Computed values

PBEsol gives a (100)-oriented surface of CrAl4 [I4/m] (9.7 Å thick) a surface energy σ of 1.79 J/m2.
r2SCAN predicts that a (10-10)-oriented film of TiCu2 (≈7 Å thick, Cu → Ag substitution at the outermost Cu sites) has a workfunction of 4.54 eV.
r²SCAN+SOC predicts that a neutral selenium-site vacancy (V_Se) in Cu2GeSeTe2 [Cmc2_1] (36-atom supercell, referenced to the pure elements) (remark: doubtful: it includes the strain energy of another functional's geometry) has a formation enthalpy of 1.49 eV.
vdW-DF-cx predicts that a (010)-oriented surface of Pb4SnS3Se2 [Cm] (6.3 Å thick) has an ionisation energy of 4.53 eV.